a free-standing (101) film of 6 cation layers cut from tetragonal (P42/nmc) Hf0.5Zr0.5O2, indexed on a 3.6 × 3.6 × 5.2 Å cell, Hf and Zr in alternate planes, bare, doped with 1 Zn for Hf and 1 O vacancy per 45 Å² cell, dopants in the outermost cation layer by one-shot HSE06 on r2SCAN+rVV10 orbitals and geometries (remark: not checked against measurements; the doped film is only metastable; the k-mesh can miss a band edge) -> ionisation energy I for the face near the dopant sites 7.39 eV, IE (face away from the dopants) 7.47 eV, E$_{vac}$ − E$_{CBM}$ at the surface near the dopants 2.46 eV, electron affinity (E$_{vac}$ − E$_{C}$), far face 2.54 eV, calculated bandgap (counting any surface states) 4.93 eV
unsupported 6-cation-layer HfO$_{2}$ (100) slab cleaved from the centrosymmetric orthorhombic Pbcn phase, 4.9 × 5.7 × 5.2 Å cell setting, -3% equibiaxial strain, adsorbate-free by one-shot HSE06 on r2SCAN+rVV10 orbitals and geometries (remark: this method missed its lab check; it may have no barrier to the lower form; only metastable; the k-mesh can miss a band edge) -> IP (bulk VBM, higher-vacuum-level side) 9.04 eV, E$_{vac}$ − E$_{VBM}$(bulk) on the side with the lower vacuum level 8.80 eV
vacuum-separated ZrO$_{2}$ (101) slab containing 8 cation layers and constructed from the monoclinic structure (space group P21/c), H$_{2}$O adsorbed on both faces, 2 per 42 Å² on each by one-shot HSE06 on r2SCAN+rVV10 orbitals and geometries (remark: this method missed its lab check; sensitive to the arrangement of H; the k-mesh can miss a band edge) -> depth of the bulk valence band maximum below the average of the two surface vacuum levels 7.86 eV
a free-standing (210) film of 8 cation layers cut from antipolar orthorhombic (Pbca) Hf0.5Zr0.5O2, indexed on a 10.0 × 5.2 × 5.1 Å cell, Hf and Zr in alternate planes, with 6 H2O taken up on each face per 73 Å² cell by one-shot HSE06 on r2SCAN+rVV10 orbitals and geometries (remark: not checked against measurements; sensitive to the arrangement of H; the k-mesh can miss a band edge) -> ionization energy of the surface with the higher vacuum level 7.17 eV, lower of the two faces' vacuum levels minus the valence band edge energy 7.02 eV, electron affinity (EA) at the higher-vacuum-level face 1.36 eV, electron affinity of the surface with the lower vacuum level 1.21 eV, calculated bandgap (counting any surface states) 5.81 eV
unsupported (111) thin film of fluorite-structured CeO$_{2}$ (Fm-3m) with 6 cation layers, 1 Zr_Ce in a bare 1×2 cell of 102 Å², dopants in the innermost layers by r2SCAN+rVV10 (remark: not checked against measurements; the k-mesh can miss a band edge) -> average ionization potential of the two surfaces 6.60 eV, mean of the top- and bottom-surface EAs 4.47 eV, calculated bandgap (counting any surface states) 2.13 eV
t-ZrO$_{2}$ (101) slab in vacuum (P42/nmc, 6 cation layers), indexed with a = 3.6 Å, b = 3.6 Å, c = 5.2 Å, no adsorbates, Sc-doped in the second cation layer, 2 Sc on Zr sites and 1 O vacancy per 45 Å² cell by r2SCAN+rVV10 (remark: not checked against measurements; the doped film is only metastable; the k-mesh can miss a band edge) -> ionisation energy I for the face near the dopant sites 6.22 eV, IE (face away from the dopants) 7.14 eV, E$_{vac}$ − E$_{CBM}$ at the surface near the dopants 1.96 eV, electron affinity (E$_{vac}$ − E$_{C}$), far face 2.88 eV, calculated bandgap (counting any surface states) 4.26 eV
a free-standing (-111) film of 6 cation layers cut from monoclinic (P21/c) Hf0.5Zr0.5O2, Hf and Zr in alternate planes, bare, doped with 1 Ca for Hf and 1 O vacancy per 44 Å² cell, dopants in the outermost cation layer by r2SCAN+rVV10 (remark: not checked against measurements; the k-mesh can miss a band edge) -> ionisation energy I for the face near the dopant sites 5.98 eV, IE (face away from the dopants) 6.83 eV, E$_{vac}$ − E$_{CBM}$ at the surface near the dopants 2.04 eV, electron affinity (E$_{vac}$ − E$_{C}$), far face 2.89 eV, calculated bandgap (counting any surface states) 3.94 eV
vacuum-separated HfO$_{2}$ (001) slab containing 6 cation layers and constructed from the monoclinic structure (space group P21/c), (2×1) surface supercell, unpassivated, 1 La_Hf + 1 F_O per 53 Å², dopants in the top cation layer by one-shot HSE06 on r2SCAN+rVV10 orbitals and geometries (remark: not checked against measurements; the k-mesh can miss a band edge) -> ionisation energy I for the face near the dopant sites 7.13 eV, IE (face away from the dopants) 8.17 eV, E$_{vac}$ − E$_{CBM}$ at the surface near the dopants 1.74 eV, electron affinity (E$_{vac}$ − E$_{C}$), far face 2.78 eV, calculated bandgap (counting any surface states) 5.39 eV
free-standing (100) slab of polar orthorhombic (Pca21) ZrO$_{2}$ with 6 cation layers, clean 1×2 slab, polar direction c, 1 V_O and 2 substitutional In on Zr sites per 51 Å² cell, dopants in cation layer 2 (surface = 1) by r2SCAN+rVV10 (remark: not checked against measurements; the k-mesh can miss a band edge) -> ionisation energy I for the face near the dopant sites 7.76 eV, IE (face away from the dopants) 7.58 eV, E$_{vac}$ − E$_{CBM}$ at the surface near the dopants 3.94 eV, electron affinity (E$_{vac}$ − E$_{C}$), far face 3.76 eV, calculated bandgap (counting any surface states) 3.82 eV
free-standing GeO$_{2}$(101) thin film (rutile, P42/mnm, 6 cation layers), lateral cell dimensions optimized, as-cut areas used, no adsorbates by r2SCAN+rVV10 (remark: not checked against measurements; the k-mesh can miss a band edge) -> average ionization potential of the two surfaces 7.92 eV, mean of the top- and bottom-surface EAs 5.93 eV, calculated bandgap (counting any surface states) 1.99 eV
a free-standing (001) film of 6 cation layers cut from polar orthorhombic (Pca21) ZrO2, polar axis c, 1×2 cell, with 2 × (OH⁻ added on the positive face and H⁺ added on the negative face), doped with 1 Nb for Zr and 1 N for O per 53 Å² cell, dopants in the middle layers by one-shot HSE06 on r2SCAN+rVV10 orbitals and geometries (remark: not checked against measurements; sensitive to the arrangement of H; the k-mesh can miss a band edge) -> ionization energy (IE) of the surface toward which the polarization points 7.05 eV, ionization potential of the negatively polarized surface 6.15 eV, E$_{ea}$ (positively polarised face) 2.48 eV, EA (negative polar face) 1.58 eV, calculated bandgap (counting any surface states) 4.57 eV
free-standing La$_{2}$O$_{3}$ (0001) thin film of 6 cation layers (hexagonal, P-3m1), indexed on a 3.9 × 3.9 × 6.1 Å cell, 2×2 cell, bare, doped with 1 Si for La and 1 N for O per 53 Å² cell, dopants in the second cation layer by one-shot HSE06 on r2SCAN+rVV10 orbitals and geometries (remark: not checked against measurements; the k-mesh can miss a band edge) -> ionisation energy I for the face near the dopant sites 5.99 eV, IE (face away from the dopants) 5.60 eV, E$_{vac}$ − E$_{CBM}$ at the surface near the dopants 1.32 eV, electron affinity (E$_{vac}$ − E$_{C}$), far face 0.92 eV, calculated bandgap (counting any surface states) 4.67 eV
vacuum-separated HfO$_{2}$ (001) slab containing 6 cation layers and constructed from the monoclinic structure (space group P21/c), 2×1 supercell, non-passivated, 1 Al_Hf and 1 F_O in each 53 Å² cell, dopants placed in the second cation layer by r2SCAN+rVV10 (remark: not checked against measurements; the k-mesh can miss a band edge) -> ionisation energy I for the face near the dopant sites 7.43 eV, IE (face away from the dopants) 7.40 eV, E$_{vac}$ − E$_{CBM}$ at the surface near the dopants 3.24 eV, electron affinity (E$_{vac}$ − E$_{C}$), far face 3.22 eV, calculated bandgap (counting any surface states) 4.19 eV
a free-standing (110) film of 4 cation layers cut from rutile (P42/mnm) TiO2, 2×1 cell, with 1 × (3 O replaced by 2 N) on each face per 38 Å² cell by r2SCAN+rVV10 (remark: the same calculation in HSE06 missed its lab check; the k-mesh can miss a band edge) -> depth of the bulk valence band maximum below the average of the two surface vacuum levels 6.56 eV